First-principles data

B–S bond scission on electron attachment to gas-phase BS giving B⁻ and neutral S was studied in r2SCAN-D4//ωB97X-D3(BJ) (remark: not checked against measurements), where its thermodynamic threshold energy at 0 K equals 5.54 eV.

Within B2GP-PLYP-D3(BJ)//ωB97X-D3(BJ), gas-phase BH₃⁺ production via e⁻ + BH₃(AsH₃) → BH₃⁺ + AsH₃ + 2e⁻ (remark: not checked against measurements) is found to have a thermodynamic threshold energy at 0 K of 12.46 eV.

Within r2SCAN-D4//ωB97X-D3(BJ), the gas-phase dissociative electron attachment e⁻ + ZnCl(acac) → Zn(acac) + Cl⁻ (acac: acetylacetonato) (remark: not checked against measurements) is found to have a thermodynamic threshold energy at 0 K of 0.99 eV.

Within r2SCAN-D4//ωB97X-D3(BJ), F-atom loss on electron ionization of gaseous SeOF₃ (products: SeOF₂⁺ + F + 2 e⁻) (remark: not checked against measurements) is found to have a thermodynamic threshold energy at 0 K of 12.92 eV.

Within r2SCAN-D4//ωB97X-D3(BJ), the gas-phase dissociative ionization e⁻ + GaH(OtBu) → GaH⁺ + OtBu + 2 e⁻ (remark: not checked against measurements) is found to have a thermodynamic threshold energy at 0 K of 10.86 eV.

the dissociative (e,2e) ionization of gas-phase ScBr₂(NH₂) to NH₂⁺ and neutral ScBr₂ was studied in PBE0-D3(BJ)//ωB97X-D3(BJ) (remark: not checked against measurements), where its thermodynamic threshold energy at 0 K equals 15.39 eV.

Within PBE0-D3(BJ)//ωB97X-D3(BJ), the gas-phase dissociative electron attachment e⁻ + SiF3(NH2) → SiF2(NH2)⁻ + F (remark: not checked against measurements) is found to have a thermodynamic threshold energy at 0 K of 5.18 eV.

Within CCSD(T)//ωB97X-D3(BJ), the dissociative (e,2e) reaction of gas-phase Si₂H₅Cl leading to neutral Si₂H₅ and the Cl⁺ ion (parent molecule: chlorodisilane) (remark: not checked against measurements) is found to have a thermodynamic threshold energy at 0 K of 17.39 eV.

Within PBE0-D3(BJ)//ωB97X-D3(BJ), Al⁺ production in the gas phase through e⁻ + AlBr → Al⁺ + Br + 2e⁻ (remark: not checked against measurements) is found to have a thermodynamic threshold energy at 0 K of 10.53 eV.

the gas-phase ion-pair formation e⁻ + AlCl(NHtBu) → AlCl⁻ + NHtBu⁺ (rearranged) + e⁻ was studied in CCSD(T)//ωB97X-D3(BJ) (remark: not checked against measurements), where its thermodynamic threshold energy at 0 K equals 7.13 eV.

Within CCSD(T)//ωB97X-D3(BJ), gas-phase Br⁺ formation via e⁻ + SrBr → Sr + Br⁺ + 2e⁻ (remark: not checked against measurements) is found to have a thermodynamic threshold energy at 0 K of 15.22 eV.

Within ωB97M-V//ωB97X-D3(BJ), the gas-phase dissociative ionization e⁻ + triaz → CH3CHNNNCH(CH3)2 + CH3⁺ + 2 e⁻ (parent molecule: the neutral radical of the 1,3-diisopropyltriazenido ligand) (remark: not checked against measurements) is found to have a thermodynamic threshold energy at 0 K of 10.88 eV.

the gas-phase dissociative ionization e⁻ + GaMe(SiMe3) → Ga(SiMe3)⁺ + CH3 + 2 e⁻ was studied in B2GP-PLYP-D3(BJ)//ωB97X-D3(BJ) (remark: not checked against measurements), where its thermodynamic threshold energy at 0 K equals 8.20 eV.

the gas-phase dissociative electron attachment e⁻ + ZnEt(nPr) → ZnEt⁻ + nPr was studied in r2SCAN-D4//ωB97X-D3(BJ) (remark: not checked against measurements), where its thermodynamic threshold energy at 0 K equals 1.93 eV.

Within r2SCAN-D4//ωB97X-D3(BJ), the gas-phase dissociative ionization e⁻ + GaHMeCl → GaHCl + CH3⁺ + 2 e⁻ (remark: not checked against measurements) is found to have a thermodynamic threshold energy at 0 K of 13.10 eV.

Within PBE0-D3(BJ)//ωB97X-D3(BJ), Cl-atom loss on electron ionization of gaseous MoFCl₂ (products: MoFCl⁺ + Cl + 2 e⁻) (remark: not checked against measurements) is found to have a thermodynamic threshold energy at 0 K of 12.79 eV.